| Formula | Case | Theory | Remark | Result |
|---|---|---|---|---|
| dissociation of adsorbed cyclo[CCH(O)CH$_{2}$CH$_{2}$CCHCH$_{2}$CH$_{2}$] into cyclo[CCH(O)CH$_{2}$CH$_{2}$CCHCHCH$_{2}$]* and H* on Rh(100) | - | r²SCAN+rVV10//rev-vdW-DF2 | not checked against measurements | energy change of the surface reaction, each species adsorbed on its own -0.63 eV |
| reaction cyclo[CCCCHCH]* → CCHCHCC* on Al-terminated D023-ZrAl3(110) | - | r²SCAN+rVV10//rev-vdW-DF2 | not checked against measurements | energy change of the surface reaction, each species adsorbed on its own 0.16 eV |
| β-Si$_{3}$N$_{4}$(0001) slab with 6.0 NH$_{2}$ and 6.0 NH surface sites per nm² | reaction N-H* + N-Ti(OiPr)3* → (N)2Ti(OiPr)2* + iPrOH (later ligand exchange; following N-H* + Ti(OiPr)4 → N-Ti(OiPr)3* + iPrOH; the grafted Ti is bonded to one NH of the surface), cell area 1.50 nm² | rev-vdW-DF2//r²SCAN+rVV10 | not checked against measurements | E$_{rxn}$ to the separated products, at the best site found 1.22 eV |
| HCOOH* dissociation to HCO* + OH* on Ru(0001) with 0.6 p-cymene/nm² preadsorbed | 1.59 nm² cell, cymene: p-cymene | optB88-vdW//rev-vdW-DF2 | not checked against measurements; an adsorbed state may be short-lived | energy change of the surface reaction, each species adsorbed on its own -0.46 eV |
| the reaction CH2C(O)CHC* → CH2CCHC* + O* on Al-terminated Ni2Al3(10-11) | - | r²SCAN+rVV10//rev-vdW-DF2 | not checked against measurements | energy change of the surface reaction, each species adsorbed on its own -0.56 eV |
| reaction Si$_{3}$H$_{8}$* → SiH$_{3}$SiHSiH$_{3}$* + H* on Ni/Si-terminated NiSi(111) precovered with 1.9 (EtCp) per nm² | supercell area of 1.54 nm² | rev-vdW-DF2 | not checked against measurements | energy change of the surface reaction, each species adsorbed on its own -1.31 eV |